First-principles data

crystal, symmetry, functional, remark, result
Co5Li2MnNa6O28W6, "Cm, no. 8", r2SCAN+U, the magnetic order is undecided, "max. atomic moment 4.33 Bohr magnetons; spontaneous magnetization 0.04 T; lowest energy among non-FM spin configurations, referenced to FM -33 meV per magnetic atom"
La2CuMnAsO2Te, P4/nmm, DFT (r2SCAN), -, "max. atomic moment 3.93 Bohr magnetons; spontaneous magnetization 0.00 T; lowest energy among non-FM spin configurations, referenced to FM -467.6 meV per magnetic atom"
Cu3Nb2V5, "P21/m, no. 11", DFT (r2SCAN), -, max. atomic moment 1.08 Bohr magnetons; spontaneous magnetization 0.00 T; abs((N_↑ − N_↓)/(N_↑ + N_↓)) at EF 0.00 %
FePd3Si2, "P21/m, no. 11", DFT (r2SCAN), the magnetic order is undecided, "max. atomic moment 2.17 Bohr magnetons; spontaneous magnetization 0.00 T; abs((N_↑ − N_↓)/(N_↑ + N_↓)) at EF 0.00 %; lowest energy among non-FM spin configurations, referenced to FM -1 meV per magnetic atom"
CoMn3P3, "C2/m, no. 12", r2SCAN+rVV10, -, "max. atomic moment 3.66 Bohr magnetons; spontaneous magnetization 0.04 T; abs((N_↑ − N_↓)/(N_↑ + N_↓)) at EF 9 %; lowest energy among non-FM spin configurations, referenced to FM -70 meV per magnetic atom"
Cr2Cu2MnSr3W, "P-3m1, no. 164", DFT (r2SCAN), -, max. atomic moment 3.20 Bohr magnetons; spontaneous magnetization 0.00 T; abs((N_↑ − N_↓)/(N_↑ + N_↓)) at EF 0.00 %
CoCu2O5Sb, "P-1, no. 2", r2SCAN+U+rVV10, -, max. atomic moment 2.58 Bohr magnetons; spontaneous magnetization 0.12 T; abs((N_↑ − N_↓)/(N_↑ + N_↓)) at EF 100 %
CuFFeO2, "P4/nmm, no. 129", r2SCAN+U, -, "max. atomic moment 3.79 Bohr magnetons; spontaneous magnetization 0.00 T; lowest energy among non-FM spin configurations, referenced to FM -120.1 meV per magnetic atom"
BaN4, "Fmmm, no. 69", DFT (r2SCAN), -, "max. atomic moment 0.14 Bohr magnetons; spontaneous magnetization 0.00 T; abs((N_↑ − N_↓)/(N_↑ + N_↓)) at EF 0.00 %; lowest energy among non-FM spin configurations, referenced to FM -19.9 meV per magnetic atom"
Fe2IrMn, "P4/mmm, no. 123", DFT (r2SCAN), -, "max. atomic moment 3.66 Bohr magnetons; spontaneous magnetization 0.42 T; abs((N_↑ − N_↓)/(N_↑ + N_↓)) at EF 66 %; lowest energy among non-FM spin configurations, referenced to FM -198.4 meV per magnetic atom"
Ba2NiO6Sb, "R-3m, no. 166", DFT (r2SCAN), -, "max. atomic moment 1.67 Bohr magnetons; spontaneous magnetization 0.00 T; lowest energy among non-FM spin configurations, referenced to FM -15 meV per magnetic atom"
BaFe2O6Ti, "Cm, no. 8", r2SCAN+U, -, "max. atomic moment 3.94 Bohr magnetons; spontaneous magnetization 0.24 T; lowest energy among non-FM spin configurations, referenced to FM -196 meV per magnetic atom"